DFT results

We ran GGA-PBEsol on Zn substituting for In (Zn_In) in InNa5S4 (P21/m) (1 in every 4 substituted) and found that its substitutional energy is 1.53 eV.
We ran LDA on a CuKTe(11-20) slab (P63/mmc) (11.0 Å slab) (remark: doubtful: it includes the strain energy of another functional's geometry) and found that its surface energy is 0.53 J/m2.
When a neutral Cu vacancy (V_Cu) (9-fold site) in Al3Cu2Ti (Pm) (supercell size: 24 atoms, reference: pure elements) is calculated with MS-B86bl (remark: doubtful: it includes the strain energy of another functional's geometry), the E_form is 0.96 eV.
When O3W (P21/c) is measured, the band gap is 2.7 eV (indirect). When tetragonal O3W (P4/nmm) is calculated with TPSS, the calculated energy gap is 0.69 eV.
When the (001) surface of SrAuP (P213) (6.5 Å film) is calculated with SevenNet-0 (machine-learned potential), the surface energy is 0.55 J/m2.
We ran GGA-PBEsol on a neutral Rh vacancy (V_Rh) in Ga3RhSr (I4mm) (supercell size: 25 atoms, reference: pure elements) and found that its E_form is 1.58 eV.
When the (100) surface of Co2Ge3O8 (C2/m) (14.3 Å film) is calculated with HSE12s, the largest atomic spin magnetic moment is 2.712 μ_B.
We ran r²SCAN on a neutral Ni-on-Ta antisite in TaNiGe (P-62m) (27-atom cell) and found that its density of states within about 0.4 eV of the Fermi energy is 0.618 states/eV per atom.
When an Ag2MgS4Ti(100) slab (I-4) (8.5 Å slab) is calculated with GGA-PBEsol, the IP is 6.10 eV.
We ran r²SCAN on an Ag7Cu(100) slab (Cmmm) (15.5 Å slab) and found that its density of states within about 0.2 eV of the Fermi energy is 0.252 states/eV per atom.
We ran TM on Cl2I4Rb2Th (C2/m) and found that its calculated maximum gap around the Fermi energy is 3.354 eV and its calculated HOMO-LUMO energy gap ΔEHL is 3.354 eV.
We ran HSE on Co3IrSi2 (Pmc21) and found that its calculated energy gap is 0.00 eV.
When a neutral Sc vacancy (V_Sc) in AlMgO4Sc (Imma) (supercell size: 28 atoms, reference: pure elements) is calculated with SevenNet-l3i5 (machine-learned potential), the E_form is 12.09 eV.
When Ti substituting for Al (Ti_Al) in AlCo2Si2 (P-3m1) (1 in every 6 substituted) is calculated with r²SCAN, the substitutional energy is 0.02 eV.
When an AlGa5Mn6(010) slab (Cmmm) (11.4 Å slab) is calculated with r²SCAN, the magnetic moment per atom is 1.59 μ_B/atom.
We ran mBEEF on a CsF4Sb(100) slab (C2) (7.5 Å slab) and found that its IP is 7.16 eV.